When the vanadium chromium indium boride VCr2InB4 in Pmmm is calculated with RPA@r2SCAN, the ΔE_f is -0.4 eV atom⁻¹.

When the yttrium oxide Y5O7 in C2/m is calculated with r2SCAN+D3(BJ) (remark: doubtful: it includes the strain energy of another functional's geometry), the ΔE_f is -3.7 eV atom⁻¹.

When the cobalt gallium germanide Co2GaGe in Fm-3m is calculated with rSCAN (remark: doubtful: it includes the strain energy of another functional's geometry), the ΔE_f is -0.1 eV atom⁻¹.

We ran RPA@r2SCAN on the hafnium zirconium oxide HfZrO4 in Cmmm and found that its ΔE_f is -3.7 eV atom⁻¹.

We ran GGA-PBEsol on the sodium indium bromide NaIn2Br3 in C2/c (C2 order with 56% unlike pairs) (remark: doubtful: it relaxed to a cell whose proportions differ from the given one's by over 8%) and found that its ΔE_f is -1.0 eV atom⁻¹.

When rock-salt SiC in Fm-3m is calculated with r²SCAN, the ΔE_f is 0.5 eV atom⁻¹. Experiment gives SiC (β, cubic, F-43m) a formation enthalpy of -65.3 kJ/mol (298 K).

We ran r²SCAN on intermetallic TaVCo6 in Pmm2 (remark: doubtful) and found that its ΔE_f is 0.0 eV atom⁻¹.

When the yttrium titanium fluoride YTiF6 in Fm-3m is calculated with SevenNet-l3i5 (machine-learned potential), the ΔE_f is -3.7 eV atom⁻¹.

We ran AM05 on AsGa6P2Sb3 in P3m1 (remark: doubtful: it includes the strain energy of another functional's geometry) and found that its ΔE_f is -0.2 eV atom⁻¹.

When the nickel germanide NiGe in P2_13 is calculated with GGA-PBEsol, the ΔE_f is -0.2 eV atom⁻¹.

When the lead tin zinc selenide PbSnZnSe3 in I4mm is calculated with MS-PBEl, the ΔE_f is -0.3 eV atom⁻¹.

We ran rMS-RPBEl on intermetallic Mn2FeSn in P4/mmm (remark: doubtful) and found that its ΔE_f is 0.0 eV atom⁻¹.

We ran r²SCAN on Na2NiCuAs2 in P-6m2 and found that its ΔE_f is -0.3 eV atom⁻¹.

We ran rev-vdW-DF2 on NiPdSn2S6 in Cm and found that its ΔE_f is -0.4 eV atom⁻¹.

When Ti6IrPt in Pm-3 is calculated with r²SCAN, the ΔE_f is -0.7 eV atom⁻¹.

We ran GGA-PBEsol on intermetallic TiMoNiRu5 in Pmm2 and found that its ΔE_f is -0.1 eV atom⁻¹.